Simulation summary

LaGe<sub>2</sub> in R-3m; optPBE-vdW; formation energy: -0.57 eV/atom